{"compound": "RhF6* → RhF5* + F* on Rh(111) precovered with 7.9 CO/nm²", "system": "lateral cell area: 1.01 nm²", "method": "rev-vdW-DF2", "Rh-F bond length in the transition state (breaking bond) [Å]": 2.78, "ν‡ (magnitude of the imaginary frequency, fixed slab) [cm^-1]": 74, "net atomic Bader charges summed over the adsorbate in the transition state [e]": -1.44, "ΔZPE‡ (forward) [eV]": -0.03}